Simulation summary

HSE06 predicts that FeV3S6 [P6322] has a calculated VBM–CBM gap of 0.55 eV.

HSE06 gives alpha-Fe2O5P a calculated VBM–CBM gap of 1.97 eV.